DFT results

SiTeS [No. 14], rhodium interstitial (Rh_i) by the study of a defect in HSE06 (with r2SCAN+rVV10's lattice and size correction) => HSE06 donor charge transition level below the conduction band minimum 1.91 eV, defect acceptor charge transition level (CTL) relative to E_V from the HSE06 hybrid functional 1.37 eV, HSE06 energy separation between the deepest defect level and the nearest band edge 1.34 eV
Bi14MoO24 [P1], Pb on Bi's site by the study of a defect in HSE06 (with r2SCAN's lattice and size correction) => HSE06 donor charge transition level below the conduction band minimum 2.34 eV, defect acceptor charge transition level (CTL) relative to E_V from the HSE06 hybrid functional 1.57 eV, HSE06 energy separation between the deepest defect level and the nearest band edge 1.57 eV
Ti3Sn2O10 [No. 35], selenium replacing tin (Se_Sn) by the study of a defect in HSE06 (with r2SCAN's lattice and size correction) => HSE06 donor charge transition level below the conduction band minimum 1.92 eV, HSE06 energy separation between the deepest defect level and the nearest band edge 1.51 eV
monoclinic HfO2 [P21/c], I on Hf's site by the study of a defect in HSE06 (with r2SCAN's lattice and size correction) => HSE06 donor charge transition level below the conduction band minimum 2.69 eV, defect acceptor charge transition level (CTL) relative to E_V from the HSE06 hybrid functional 3.03 eV, HSE06 energy separation between the deepest defect level and the nearest band edge 2.69 eV